Computed values

ordered Cd$_{0.75}$Hg$_{0.25}$Se$_{0.5}$Te$_{0.5}$ (space group Pm), phosphorus atom occupying a selenium lattice site (next to 3 Cd and 1 Hg), substituted fraction x = 1/8 | MACE-MPA-0 (machine-learned potential) | substitution energy 1.22 eV
Rh$_4$Ni (space group C2/m) | PET-OMat-S (machine-learned potential) | shear modulus (Hill average) 129.5 GPa | Young's modulus (Hill average) 327.6 GPa | elastic constant C11 431.4 GPa | elastic constant C12 147.2 GPa | elastic constant C13 128.5 GPa | elastic constant C33 420.3 GPa
cadmium silicon diphosphide chalcopyrite (110) surface, film thickness 6.0 Å | DFT-r2SCAN | calculated smallest direct gap 0.849 eV; vs measured: bulk CdSiP2 (chalcopyrite, I-42d): smallest direct gap = 2.71 eV (90 K, thermoreflectance)
ZrTiSnS$_6$ (space group P3m1), scandium atom occupying a titanium lattice site, substituted fraction x = 1/4 | rVV10 | substitution energy -0.71 eV